The (001) facet of SnCu8 (I4/mmm, no. 139) (3.7 Å thick film) was studied in HISS, where its density of states within about 0.2 eV of the Fermi level equals 0.272 states/eV per atom.
Ti3Cu2Al4 (C2/m) was studied in optB88-vdW, where its density of states within about 0.2 eV of the Fermi level equals 0.640 states/eV per atom.